When a substitutional manganese impurity at the hafnium site (MnHf) (site 2 of 2) in Hf3TaRu4 [P4/mmm, No. 123] (1/12 substitution) is calculated with r2SCAN+rVV10, the density of states within about 0.4 eV of the Fermi level is 0.406 states/eV per atom, the spin polarisation near the Fermi level is 10.27 %, the net spin moment of the cell is 5.327 μB and the largest spin moment on one atom is 4.196 μB. We ran SOGGA11 on a neutral vacancy on the titanium sublattice (VTi) (site 3 of 3) in Ti6RuAlC4 [P-6m2, No. 187] (supercell of 48 atoms) and found that its density of states within about 0.4 eV of the Fermi level is 0.419 states/eV per atom. When Ti3V2C5 [C2/m, No. 12] is calculated with HSE06 hybrid DFT, the density of states within about 0.4 eV of the Fermi level is 0.248 states/eV per atom. When YCoAl5 [P4/mmm] is calculated with GGA-PBEsol, the density of states within about 0.4 eV of the Fermi level is 0.308 states/eV per atom, the shear modulus (Hill average) is 75.37 GPa, the Young's modulus (Hill average) is 180.5 GPa, the elastic constant C11 is 209.5 GPa, the elastic constant C12 is 43.31 GPa and the elastic constant C13 is 43.88 GPa. We ran r2SCAN meta-GGA on a substitutional gallium impurity at the arsenic site (GaAs) in Y6MnAs2 [P31m, No. 157] (1/6 substitution) and found that its density of states within about 0.4 eV of the Fermi level is 0.562 states/eV per atom, its spin polarisation near the Fermi level is 26.77 %, its net spin moment of the cell is 3.413 μB and its largest spin moment on one atom is 3.841 μB. We ran HSE06 hybrid DFT on a neutral Nb vacancy in Ta3Nb2N5 [P-6m2] (40-atom cell) and found that its density of states within about 0.4 eV of the Fermi level is 0.132 states/eV per atom. We ran r2SCAN+D3(BJ) on a substitutional phosphorus impurity at the sulfur site (PS) (site 6 of 6) in NbSnS3Se [P3m1, No. 156] (1/18 substitution) and found that its density of states within about 0.4 eV of the Fermi level is 0.327 states/eV per atom. We ran r2SCAN meta-GGA on Ni substituting for Rh in YRhPt [C2/m] (1 in 12) and found that its density of states within about 0.4 eV of the Fermi level is 0.707 states/eV per atom.